First-principles data

HSE06 on r2SCAN geometries predicts that a Ga atom (bonded to 5 O; 3.26 Å from the defect) at interstitial H (charge -1; as H on metal; nearest metals Ga at 1.5 Å, Zn at 2.4 Å, Ga at 2.5 Å, Ga at 2.9 Å and Ga at 3.3 Å) in amorphous Ga-Zn oxide (Ga:Zn = 2:1) (remark: such values missed their lab check; a learned potential made the glass; usually not the lowest form at this charge) has a quadrupole coupling C_Q of ⁷¹Ga of 19.3 MHz.

RPBE ΔSCF on r2SCAN+rVV10 geometries gives an N atom (in H3N2; bonded to 2 H and N, and to Pt of the surface) of the adsorbed product of the step N2H4 → NHNH2* + H* (N2H4 dissociates at a bond to H) on clean Pt(111) (coverage 0.94 per nm²) (remark: not checked against measurements; the program warned about the relaxation's electronic state; the product may have lower forms) a core-level N 1s binding-energy shift (relative to N bonded to 2 H and N in gaseous N2H4, after adding the adsorbate-free surface's work function) of 0.27 eV.